formula; functional; valence-band edge of CaF2 above that of CaMg2As2 [eV]; conduction-band edge of CaF2 above that of CaMg2As2 [eV]
α-CaF2(111) on a trigonal CaMg2As2(0001) substrate; r²SCAN+rVV10 with HSE06 band edges; -6.82; 0.83